Simulation summary

- Dy3PbC (space group Pm-3m): r²SCAN d_NN(Dy–C) 2.45 Å, d_NN(Dy–Pb) 3.46 Å
- NbFeSn2 (space group I4mm): r²SCAN d_NN(Nb–Fe) 2.67 Å, d_NN(Fe–Sn) 2.73 Å, shortest Sn–Sn bond length 2.91 Å
- Sr3Fe2GeO9 (space group P-3m1): r²SCAN+U d_NN(Ge–O) 1.89 Å, d_NN(Fe–O) 1.93 Å, d_NN(Sr–O) 2.71 Å
- Ba2AuAl4Ge3 (space group P-4m2): r²SCAN d_NN(Al–Ge) 2.63 Å, d_NN(Au–Al) 2.63 Å, d_NN(Ba–Au) 3.48 Å
- Mg3BiSb (space group P-1): r²SCAN+rVV10 d_NN(Mg–Bi) 2.85 Å, d_NN(Mg–Sb) 2.89 Å
- CsSiF5 (space group Imm2): r²SCAN d_NN(Si–F) 1.62 Å, d_NN(Cs–F) 2.94 Å
- MgNi3Ga2 (space group P6/mmm): r²SCAN d_NN(Ni–Ga) 2.42 Å, d_NN(Mg–Ni) 2.53 Å
- C10H12INO6S (space group P1): r²SCAN+rVV10 d_NN(O–I) 1.81 Å
- Sb3Te (space group Pmm2): r²SCAN+rVV10 shortest Sb–Sb bond length 2.92 Å, d_NN(Sb–Te) 3.12 Å
- Ti4Mn3Cu (space group P4/mmm): r²SCAN d_NN(Ti–Mn) 2.54 Å, d_NN(Ti–Cu) 2.67 Å
- KCeSeS (space group R3m): r²SCAN+rVV10 d_NN(Ce–S) 2.88 Å, d_NN(Ce–Se) 2.98 Å, d_NN(K–Se) 3.28 Å
- strontium oxide (space group P63/mmc): r²SCAN d_NN(Sr–O) 2.57 Å
- La2Co2Ge2C (space group C2/m): r²SCAN d_NN(Co–C) 1.76 Å, d_NN(Co–Ge) 2.38 Å, d_NN(La–C) 2.75 Å
- V2IrPd3 (space group Pmm2): r²SCAN d_NN(V–Ir) 2.61 Å, d_NN(V–Pd) 2.67 Å, d_NN(Ir–Pd) 2.70 Å
- Ba2Pt4AuAs3 (space group P-4m2): r²SCAN d_NN(Pt–As) 2.49 Å, d_NN(Pt–Au) 2.67 Å, d_NN(Ba–Au) 3.38 Å
- Mn3Fe (space group Immm): r²SCAN d_NN(Mn–Fe) 2.54 Å
- Bi2PoSe2 (space group R3m): r²SCAN+rVV10 d_NN(Bi–Se) 2.89 Å, d_NN(Bi–Po) 3.09 Å
- C9H5BrO2 (space group P21): r²SCAN+rVV10 d_NN(C–H) 1.08 Å, d_NN(C–O) 1.24 Å, shortest C–C bond length 1.35 Å, d_NN(C–Br) 1.90 Å
- Ra2NdCu2NbO8 (space group P4/mmm): r²SCAN d_NN(Nb–O) 1.96 Å, d_NN(Cu–O) 2.00 Å, d_NN(Nd–O) 2.50 Å, d_NN(Ra–O) 2.85 Å
- CsLiFeS2 (space group Cmme): r²SCAN d_NN(Fe–S) 2.35 Å, d_NN(Li–S) 2.46 Å, d_NN(Cs–S) 3.61 Å
- CrAu12Zn3 (space group P4/mmm): r²SCAN shortest Au–Au bond length 2.86 Å, d_NN(Au–Zn) 2.86 Å, d_NN(Cr–Au) 2.87 Å
- Sr2PtCu3Sn4 (space group P-4m2): r²SCAN d_NN(Cu–Sn) 2.60 Å, d_NN(Pt–Sn) 2.65 Å, d_NN(Sr–Pt) 3.45 Å
- Sc3Cu2Ga (space group P4/mmm): r²SCAN d_NN(Sc–Cu) 2.79 Å, d_NN(Sc–Ga) 2.89 Å
- NaYCl4 (space group P2/c): r²SCAN+rVV10 d_NN(Y–Cl) 2.55 Å, d_NN(Na–Cl) 2.72 Å